Computed values

When Al substituting for Zn (site 3 of 3) in CaZn11 (I41/amd) (1 in 22) is calculated with hybrid DFT (HSE06), the density of states within about 0.4 eV of the Fermi energy is 0.183 states/eV per atom. When HfTiSe3Te (P2_1/m, no. 11) is calculated with r2SCAN+D3(BJ), the density of states within about 0.4 eV of the Fermi energy is 0.319 states/eV per atom.